ωB97X-D3(BJ) predicts that the gas-phase addition W((CH3)3CN)2(N(CH3)2)2 + CH3OH → W((CH3)3CNH)((CH3)3CN)(N(CH3)2)2(CH3O) has a net charge on the W atom in reactant 1 by Hirshfeld partitioning of 0.65 e, a second reactant's reacting H–O bond length of 0.96 Å and a second-reactant Mayer bond order for the H–O bond that undergoes reaction of 0.98.